| crystal | symmetry | method | remark | alloy formation enthalpy from the Pmmm parent compounds GeSiO4 and GeSnO4 [meV/atom] |
|---|---|---|---|---|
| Ge2SnSiO8 | Pmmm, no. 47 | PBE | doubtful: it includes the strain energy of another functional's geometry | 28.36 |